Computed values

1. Al4CS2O2 [Cmc21]: r²SCAN+rVV10 average electron effective mass 0.35 m_e
2. BeZnTe2 [I-42d]: r2SCAN average electron effective mass 0.35 m_e
3. AlInGa4P2As4 [C222]: PBEsol average electron effective mass 0.06 m_e
4. Cd2Zn5Te7 [R3m]: r²SCAN+D3(BJ)-ATM average electron effective mass 0.11 m_e